L12 ytterbium trialuminide by r2SCAN meta-GGA => electrical resistivity due to phonon scattering at room temperature in the direction of highest conductivity, calculated with r²SCAN 9.78 μΩ·cm, r2SCAN electrical resistivity anisotropy ratio (max/min) 1, resistivity due to phonon scattering at 77 K, calculated with Ziman's formula 1.26 μΩ·cm, temperature coefficient of the phonon-limited resistivity at room temperature in r2SCAN 0.38 % per K, Drude relaxation time at room temperature (r2SCAN) 29.0 fs, ħω_p (r²SCAN) 4.15 eV
LaSiH [Cmcm] by r2SCAN meta-GGA => electrical resistivity due to phonon scattering at room temperature in the direction of highest conductivity, calculated with r²SCAN 24.29 μΩ·cm
Zr2CN [P4/mmm] by r2SCAN meta-GGA => electrical resistivity due to phonon scattering at room temperature in the direction of highest conductivity, calculated with r²SCAN 12.82 μΩ·cm, r2SCAN electrical resistivity anisotropy ratio (max/min) 1.19, Ziman resistivity ρe-ph at T = 77 K (r²SCAN) 1.02 μΩ·cm, temperature coefficient of the phonon-limited resistivity at room temperature in r2SCAN 0.47 % per K, Drude relaxation time at room temperature (r2SCAN) 8.9 fs, ħω_p (r²SCAN) 6.18 eV
thorium diboride (ThB2) [P6/mmm] by r2SCAN meta-GGA => electrical resistivity due to phonon scattering at room temperature in the direction of highest conductivity, calculated with r²SCAN 12.66 μΩ·cm, r2SCAN electrical resistivity anisotropy ratio (max/min) 1.16, Ziman resistivity ρe-ph at T = 77 K (r²SCAN) 1.42 μΩ·cm, temperature coefficient of the phonon-limited resistivity at room temperature in r2SCAN 0.46 % per K, Drude transport lifetime τtr at room temperature 17.4 fs, ħω_p (r²SCAN) 4.49 eV